At the r2SCAN level, a Ge atom occupying an As lattice site (Ge(As)) (next to 1 Al and 3 Ga) in Ga5AlN3As3 (P31m) (1/9 substitution) shows a lattice constant a of 6.141 Å, a lattice constant c of 6.040 Å, a mean distance from the doped site to its 4 nearest neighbours of 2.363 Å and a change in volume per atom of -0.411 %.

According to r2SCAN, SrCaNb2O6 (I-42m) has a lattice constant a of 5.607 Å and a lattice constant c of 8.095 Å.

At the PBEsol level, TiFeCuAl (F-43m) shows a lattice constant a of 5.856 Å, a density of 6.423 g/cm³, a mean distance to the nearest neighbour of 2.536 Å and a shortest distance between two atoms of 2.536 Å.

At the r2SCAN level, a Zr atom occupying a Cu lattice site (Zr(Cu)) in rhombohedral LaCuO3 (1/8 substitution) shows a lattice constant a of 5.548 Å, a lattice constant c of 13.33 Å, a mean distance from the doped site to its 6 nearest neighbours of 2.053 Å and a change in volume per atom of 3.501 %.

At the r2SCAN level, a Pb atom occupying a Bi lattice site (Pb(Bi)) in ScTl2BiS4 (P2/m) (1/4 substitution) shows a lattice constant a of 6.978 Å, a lattice constant b of 3.943 Å, a lattice constant c of 7.664 Å, a mean distance from the doped site to its 6 nearest neighbours of 2.885 Å and a change in volume per atom of -0.680 %.

According to r2SCAN, a Cl atom occupying a Se lattice site (Cl(Se)) (next to 1 Cd, 2 Hg and 1 Zn) in Cd2HgZn3Se6 (Cm) (1/18 substitution) has a lattice constant a of 15.61 Å, a lattice constant b of 4.143 Å, a lattice constant c of 10.05 Å, a mean distance from the doped site to its 4 nearest neighbours of 2.792 Å and a change in volume per atom of 1.188 %.

According to r2SCAN, a Si atom occupying a Ga lattice site (Si(Ga)) (site 1 of 3) in InGa3As3Sb (R3m) (1/12 substitution) has a lattice constant a of 4.175 Å, a lattice constant c of 41.01 Å, a mean distance from the doped site to its 4 nearest neighbours of 2.506 Å and a change in volume per atom of 0.381 %.

According to r2SCAN, a Mg atom occupying a Zn lattice site (Mg(Zn)) (site 2 of 2) in α-Zn2SiO4 (1/12 substitution) has a lattice constant a of 13.95 Å, a lattice constant c of 9.294 Å, a mean distance from the doped site to its 4 nearest neighbours of 1.942 Å and a change in volume per atom of 0.018 %.